DFT results

Cd2SO (space group P4/mmm), +1% biaxial strain in the (110) plane, other dimensions held; r2SCAN; calculated smallest direct gap 1.430 eV
SnZrHfSiO8 (space group Pmmm); HSE06; calculated smallest direct gap 3.422 eV
tetragonal TiPbO3 (space group P4mm); optB88-vdW; calculated smallest direct gap 2.965 eV
ordered Ge0.5Si0.5O2 (space group Cmmm), +1.2% uniaxial strain along [100]; HSE03; calculated smallest direct gap 4.344 eV
MgCdAsCl (space group P3m1); HSE06; calculated smallest direct gap 0.356 eV
orthorhombic ZnSiN2 (space group Pna21); PBEsol; calculated smallest direct gap 3.610 eV
Zr2As3NS12 (space group Pm); HSE06@PBE; calculated smallest direct gap 2.095 eV
KLaTi2O6 (space group P4/mmm); HSE06; calculated smallest direct gap 3.552 eV
ordered AlTe0.5Se0.5 (space group P63mc); HSE06@PBE; calculated smallest direct gap 2.015 eV
YGaAlN3 (space group Cm), +1.5% uniaxial strain along [001], other dimensions held; PBE; calculated smallest direct gap 2.726 eV
LiH (space group Fm-3m); SCAN; calculated smallest direct gap 3.595 eV
ScSbSeTe2, 2D slab, +1% biaxial strain in its plane; GLLB-SC; calculated smallest direct gap 1.919 eV